Simulation summary

* triclinic C26H26S2 [P-1, #2], at 3 GPa: rVV10 (remark: doubtful: the cell isn't fully relaxed; without LO-TO splitting) highest zone-center phonon 3165 cm⁻¹
* trigonal InB2P2Sb [P3m1, #156]: DFT-PBEsol (remark: without LO-TO splitting) highest zone-center phonon 696 cm⁻¹
* rhombohedral Cs6BiSbS6 [R3m, #160]: PET-OMAD-S (machine-learned potential) (remark: without LO-TO splitting) highest zone-center phonon 329 cm⁻¹
* ZrPd5Zn [P4/mmm]: DFT-PBEsol (remark: without LO-TO splitting) highest zone-center phonon 248 cm⁻¹
* orthorhombic Hf2CoPd3Ge3 [Amm2, #38]: SevenNet-l3i5 (machine-learned potential) (remark: doubtful: it relaxed to a cell whose proportions differ from the given one's by over 8%; without LO-TO splitting) highest zone-center phonon 249 cm⁻¹
* K2ZrF6 [P-62m]: DFT-r2SCAN (remark: without LO-TO splitting) highest zone-center phonon 493 cm⁻¹
* monoclinic TlTeS [P21/c, #14]: PET-OMAD-S (machine-learned potential) (remark: without LO-TO splitting) highest zone-center phonon 255 cm⁻¹
* orthorhombic C5H7F2N5 [Pnma, #62]: rVV10 (remark: without LO-TO splitting) highest zone-center phonon 3271 cm⁻¹
* C29H23OP [Cc], at 0.5 GPa: PET-OMAD-S+D3(BJ) (machine-learned potential) (remark: without LO-TO splitting) highest zone-center phonon 3122 cm⁻¹
* monoclinic TaAu6Ni2 [C2/m, #12]: MACE-MPA-0 (machine-learned potential) (remark: without LO-TO splitting) highest zone-center phonon 166 cm⁻¹
* trigonal Cd4S2SeTe [P3m1, #156]: Stillinger-Weber (force field) (remark: without LO-TO splitting) highest zone-center phonon 362 cm⁻¹
* tetragonal Fe3CoNi12 [P4/mmm, #123]: EAM (force field) (remark: without LO-TO splitting) highest zone-center phonon 314 cm⁻¹